Computed values

NH₃⁺ + W(CO)₄ + 2e⁻ fragmentation channel of gas-phase W(CO)₄(NH₃) under electron impact; B2GP-PLYP-D3(BJ)//ωB97X-D3(BJ) (remark: not checked against measurements); thermodynamic threshold energy at 0 K: 11.67 eV
gas-phase ion-pair formation e⁻ + YCl2(OEt) → YCl(OEt)⁺ + Cl⁻ + e⁻; r2SCAN-D4//ωB97X-D3(BJ) (remark: not checked against measurements); thermodynamic threshold energy at 0 K: 7.58 eV
reaction Mo(OH)₃(g) + e⁻ → Mo(OH)₂⁻(g) + OH(g); B2GP-PLYP-D3(BJ)//ωB97X-D3(BJ) (remark: not checked against measurements; spin-contaminated); thermodynamic threshold energy at 0 K: 3.75 eV
gas-phase electron-impact dissociative ionization GaF₂(OH) + e⁻ → F⁺ + GaF(OH) + 2e⁻; r2SCAN-D4//ωB97X-D3(BJ) (remark: not checked against measurements); thermodynamic threshold energy at 0 K: 22.65 eV
gas-phase ion-pair formation e⁻ + AlH(SiMe3) → Al(SiMe3)⁺ + H⁻ + e⁻; ωB97M-V//ωB97X-D3(BJ) (remark: not checked against measurements); thermodynamic threshold energy at 0 K: 7.93 eV
gas-phase dissociative ionization e⁻ + SiCl3(OSiMe3) → SiCl3 + OSiMe3⁺ (rearranged) + 2 e⁻; B2GP-PLYP-D3(BJ)//ωB97X-D3(BJ) (remark: not checked against measurements); thermodynamic threshold energy at 0 K: 11.84 eV
gas-phase negative ion formation via e⁻ + LaO(OH) → La(OH) + O⁻; ωB97M-V//ωB97X-D3(BJ) (remark: not checked against measurements); thermodynamic threshold energy at 0 K: 5.65 eV
gas-phase dissociative electron attachment e⁻ + AlMe2(StBu) → AlMe(StBu) + CH3⁻; ωB97M-V//ωB97X-D3(BJ) (remark: not checked against measurements); thermodynamic threshold energy at 0 K: 3.54 eV
gas-phase dissociative electron attachment e⁻ + ZnEt(SMe) → Zn(SMe)⁻ + C2H5; r2SCAN-D4//ωB97X-D3(BJ) (remark: not checked against measurements); thermodynamic threshold energy at 0 K: 1.04 eV
the gas-phase dissociative ionization e⁻ + HfCl4(AsH3) → HfCl3(AsH3) + Cl⁺ + 2 e⁻; r2SCAN-D4//ωB97X-D3(BJ) (remark: not checked against measurements); thermodynamic threshold energy at 0 K: 18.13 eV
gas-phase dissociative electron attachment e⁻ + MoO(Me-amd)2 → Mo(Me-amd)2 + O⁻, Me-amd: N,N'-dimethylacetamidinato; r2SCAN-D4//ωB97X-D3(BJ) (remark: not checked against measurements); thermodynamic threshold energy at 0 K: 5.59 eV
reaction CoF(OH)(g) + e⁻ → CoF⁻(g) + OH(g); B2GP-PLYP-D3(BJ)//ωB97X-D3(BJ) (remark: not checked against measurements; an electronic state is unsure); thermodynamic threshold energy at 0 K: 2.83 eV
gas-phase dissociative electron attachment e⁻ + SnCl4(py) → SnCl3(py)⁻ (as loosely held pieces) + Cl, py: pyridine; B2GP-PLYP-D3(BJ)//ωB97X-D3(BJ) (remark: not checked against measurements); thermodynamic threshold energy at 0 K: -0.30 eV
the gas-phase dissociative ionization e⁻ + BBr3(SMe2) → BBr3 + Me2S⁺ + 2 e⁻; PBE0-D3(BJ)//ωB97X-D3(BJ) (remark: not checked against measurements); thermodynamic threshold energy at 0 K: 9.36 eV
EI fragmentation pathway ReF + e⁻ → Re⁺ + F + 2e⁻ (gas phase); B2GP-PLYP-D3(BJ)//ωB97X-D3(BJ) (remark: not checked against measurements; includes a large, rough spin-orbit shift; a ground state's spin is unsure); thermodynamic threshold energy at 0 K: 12.26 eV
gas-phase dissociative electron attachment e⁻ + MoCl3(PMe3) → MoCl2(PMe3) + Cl⁻; ωB97M-V//ωB97X-D3(BJ) (remark: not checked against measurements; a ground state's spin is unsure); thermodynamic threshold energy at 0 K: 0.01 eV